thoreaulite (Ta2SnO6), (010) plane strained biaxially by -4.5%, remaining dimensions unchanged | r²SCAN (remark: doubtful: two programs disagree under PBEsol) | ΔE vs. the undeformed cell 50.41 meV atom⁻¹